Task: estimate the PBE result for Sc2AlBN4 (Cm) (in the Ga2AlBN4 lattice).
Answer: avg. NN distance r_NN 1.757 Å and average Sc-site bond length (4 nearest neighbors) 2.045 Å

Q: What does PBEsol give for Zr2NiAuIn (Cmmm) (+3.6% shear strain between [001] and [010])?
A: The avg. NN distance r_NN is 2.657 Å, the shortest bond length from In to its first coordination sphere is 2.866 Å and the longest center-to-vertex distance in the In coordination polyhedron is 3.375 Å.

Q: What does PBE give for Hf2Nb2MoC5 (R-3m) (on the lattice of Ta2Nb2MoC5)?
A: The avg. NN distance r_NN is 2.219 Å and the average Hf-site bond length (6 nearest neighbors) is 2.265 Å.

Q: What does r2SCAN give for ordered Ge0.5Sn0.25Si0.25O2 (Pmmm) (in the Hf2SnSiO8 lattice)?
A: The avg. NN distance r_NN is 1.966 Å and the average Ge-site bond length (6 nearest neighbors) is 2.007 Å.

Task: estimate the PBEsol result for cubic perovskite SrTiO3 (+2.4% axial strain along [110] at fixed cross-section).
Answer: avg. NN distance r_NN 2.119 Å, shortest bond length from Sr to its first coordination sphere 2.755 Å and longest center-to-vertex distance in the Sr coordination polyhedron 2.821 Å

Q: What does PBEsol give for RuNiAl2 (P4/mmm) (+1.5% shear strain between [100] and [001])?
A: The avg. NN distance r_NN is 2.520 Å, the shortest bond length from Ru to its first coordination sphere is 2.529 Å and the longest center-to-vertex distance in the Ru coordination polyhedron is 2.971 Å.

Task: estimate the PBEsol result for Pt3PdGe2Si2 (Pm) (in the Pt3NiGe2Si2 lattice).
Answer: avg. NN distance r_NN 2.443 Å and average Pd-site bond length (10 nearest neighbors) 2.652 Å

Task: estimate the PBE+D3(BJ) result for Al2PBr (R3m) (in the Ga2PBr lattice).
Answer: avg. NN distance r_NN 2.491 Å and mean first-shell distance at the Al site 2.529 Å

Q: What does PBE give for a sheet of TiPtSe4?
A: The avg. NN distance r_NN is 2.549 Å, the height difference Δz between the highest and lowest atoms is 3.058 Å, the lattice parameter a is 3.655 Å, the unit-cell parameter b is 6.114 Å and the average Ti-site bond length (6 nearest neighbors) is 2.581 Å.

Task: estimate the PBE result for Bi2FeAlO6 (R3) (+2.4% uniaxial strain along [1-100], other dimensions held) (remark: not the ground state).
Answer: avg. NN distance r_NN 2.008 Å, shortest bond length from Bi to its first coordination sphere 2.262 Å and longest center-to-vertex distance in the Bi coordination polyhedron 2.595 Å

Task: estimate the r2SCAN result for WTiO4 (I-4m2) (+3% biaxial strain in the (001) plane, other dimensions held).
Answer: avg. NN distance r_NN 2.017 Å, shortest bond length from Ti to its first coordination sphere 2.019 Å and longest center-to-vertex distance in the Ti coordination polyhedron 2.077 Å

Q: What does LDA give for ordered Ge0.5Si0.5O2 (Pc) ((001) biaxial strain, ε_∥ = +3%, ε_⊥ = 0)?
A: The avg. NN distance r_NN is 1.640 Å, the shortest bond length from Si to its first coordination sphere is 1.622 Å and the longest center-to-vertex distance in the Si coordination polyhedron is 1.624 Å.